Calculated properties

According to r2SCAN, a neutral palladium vacancy (VPd) in Ca₃Pd₂Ag₇ [C2/m, #12] (36 atoms per supercell, pure elements as reference) has an E_f of 1.06 eV.
At the HSE06 level, a neutral As vacancy (next to 4 In) in In5AlN4As2 [P3m1] (36-atom cell, from the pure elements) (remark: doubtful: it includes the strain energy of another functional's geometry) shows an E_f of -0.82 eV.
According to HSE06, a neutral interstitial oxygen atom (Oᵢ) in Ca₃CuIn₃Si₂ [P31m, #157] (27 atoms per supercell, pure elements as reference) (remark: doubtful: it includes the strain energy of another functional's geometry) has an E_f of -3.32 eV.
According to HSE06, a neutral interstitial boron atom (Bᵢ) in CaMg₈Rh₄ [C2/m, #12] (26 atoms per supercell, pure elements as reference) (remark: doubtful: it includes the strain energy of another functional's geometry) has an E_f of 0.71 eV.
At the PET-OMat-S (machine-learned potential) level, a neutral indium vacancy (VIn) (site 2 of 3) in ordered In₀.₃₇₅Ga₀.₅Al₀.₁₂₅As [Amm2, #38] (32 atoms per supercell, pure elements as reference) shows an E_f of 2.85 eV.
According to HSE06, a neutral H interstitial in Au5Al [P-62m] (36-atom cell, Au-rich) (remark: doubtful: it includes the strain energy of another functional's geometry) has an E_f of 1.10 eV.
At the BEEF-vdW level, neutral antisite gallium on the germanium sublattice (GaGe) in La₃Ga₃Ge [Imm2, #44] (35 atoms per supercell, pure elements as reference) (remark: doubtful: it includes the strain energy of another functional's geometry) shows an E_f of 0.33 eV.
At the PBEsol level, a neutral gold vacancy (VAu) in SrAu₂In [P6₃/mmc, #194] (32 atoms per supercell, pure elements as reference) shows an E_f of 0.78 eV.
At the r2SCAN level, a neutral aluminum vacancy (VAl) in CuGa₄Al [I4/mcm, #140] (24 atoms per supercell, pure elements as reference) shows an E_f of -0.01 eV.
At the PET-OMat-S (machine-learned potential) level, a neutral tungsten vacancy (VW) (site 1 of 3) in TaW₅Mo₆ [Immm, #71] (24 atoms per supercell, pure elements as reference) shows an E_f of 3.66 eV.
At the r2SCAN+D3(BJ) level, a neutral Ti vacancy in TiVO4 [Pmc21] (24-atom cell, from the pure elements) (remark: doubtful: it includes the strain energy of another functional's geometry) shows an E_f of 9.90 eV.
At the HSE06 level, a neutral zinc vacancy (VZn) in RhZn₂Ga [P4/mmm, #123] (32 atoms per supercell, pure elements as reference) (remark: doubtful: it includes the strain energy of another functional's geometry) shows an E_f of 0.52 eV.
According to HSE06, neutral antisite lead on the tin sublattice (PbSn) in Mg₂PbSnSe₄ [Pmm2, #25] (32 atoms per supercell, pure elements as reference) has an E_f of -0.44 eV.
At the TM level, a neutral molybdenum vacancy (VMo) in Mo₃Ru [Pm3̄n, #223] (32-atom supercell, Ru-rich conditions) (remark: doubtful: it includes the strain energy of another functional's geometry) shows an E_f of 2.90 eV.
At the r2SCAN level, a neutral lead interstitial (Pbᵢ) in PbVO₃Cl [Pnma, #62] (48 atoms per supercell, pure elements as reference) shows an E_f of 1.93 eV.
According to r2SCAN, a neutral strontium vacancy (VSr) in SrZn₂AlSi [I4mm, #107] (25 atoms per supercell, pure elements as reference) (remark: doubtful) has an E_f of 3.30 eV.
According to PET-OMat-S (machine-learned potential), a neutral Ir vacancy (site 2 of 3) in La2VIr4Si3 [P-4m2] (30-atom cell, from the pure elements) has an E_f of 2.56 eV.
According to r2SCAN, a neutral indium interstitial (Inᵢ) in In₄Al₃PAs₆ [R3m, #160] (42 atoms per supercell, pure elements as reference) has an E_f of 3.60 eV.
At the PET-MAD-S 1.6+D3(BJ) (machine-learned potential) level, a neutral selenium interstitial (Seᵢ) in ordered GaTe₀.₃₇₅Se₀.₁₂₅S₀.₅ [P1, #1] (32 atoms per supercell, pure elements as reference) shows an E_f of 1.58 eV.
At the PET-MAD-S 1.6 (machine-learned potential) level, a neutral hafnium vacancy (VHf) (next to 6 Hf, 2 Ir and 6 Zn) in Hf₄IrZn₃ [Pmmm, #47] (32 atoms per supercell, pure elements as reference) shows an E_f of 1.17 eV.
At the vdW-DF level, a neutral Li vacancy (next to 8 Li) in Li3Tl [Fm-3m] (32-atom cell, Li-rich) (remark: doubtful: it includes the strain energy of another functional's geometry) shows an E_f of 0.67 eV.
According to PBEsol, neutral antisite tungsten on the niobium sublattice (WNb) (site 3 of 3) in a sheet of Nb₃WSe₈ (36 atoms per supercell, pure elements as reference) has an E_f of 0.93 eV.
At the HSE06 level, a neutral zinc vacancy (VZn) (4-fold site) in Ba₂PdZn₃Ga₄ [P4̄m2, #115] (30 atoms per supercell, pure elements as reference) (remark: doubtful: it includes the strain energy of another functional's geometry) shows an E_f of 0.91 eV.
According to PBEsol, neutral antisite nickel on the phosphorus sublattice (NiP) (5-fold site) in Ca₂Ni₃P₄ [P4̄m2, #115] (36 atoms per supercell, pure elements as reference) has an E_f of 2.25 eV.
According to optB88-vdW, a neutral barium vacancy (VBa) in Ba₂H₃I [P3̄m1, #164] (24 atoms per supercell, pure elements as reference) has an E_f of 4.34 eV.
According to r2SCAN, a neutral Ru vacancy in NbRuFePt [Pmmm] (32-atom cell, from the pure elements) has an E_f of 1.92 eV.
According to PBEsol, a neutral interstitial copper atom (Cuᵢ) in ordered AlP₀.₄Sb₀.₆ [I4̄m2, #119] (50 atoms per supercell, pure elements as reference) has an E_f of 1.37 eV.
According to PBEsol, a neutral selenium vacancy (VSe) in a sheet of ordered GeS₀.₅Se₀.₅ (32 atoms per supercell, pure elements as reference) has an E_f of 2.05 eV.
At the OFR2 level, a neutral indium vacancy (VIn) (4-fold site) in MgIn₅Se₈ [I4̄m2, #119] (28 atoms per supercell, pure elements as reference) (remark: doubtful: it includes the strain energy of another functional's geometry) shows an E_f of 1.21 eV.
According to PBEsol, a neutral silicon vacancy (VSi) (next to 1 Si and 3 Sn) in ordered Sn₀.₄₃₇₅Ge₀.₃₁₂₅Si₀.₂₅ [P1, #1] (32 atoms per supercell, pure elements as reference) has an E_f of 0.98 eV.
According to r2SCAN, a neutral barium vacancy (VBa) in Dion–Jacobson CsBa₂Nb₃O₁₀ (32 atoms per supercell, pure elements as reference) has an E_f of 10.02 eV.
According to PBEsol, a neutral Pd-on-Sn antisite in Pd8InSn2 [Immm] (33-atom cell, from the pure elements) has an E_f of 2.46 eV.